{"compound": "decomposition of adsorbed CCHCC to adsorbed CHCC and adsorbed atomic carbon on the Ru(0001) surface", "method": "rev-vdW-DF2", "remark": "not checked against measurements", "reaction energy at infinite separation of the adsorbed species [eV]": -0.09}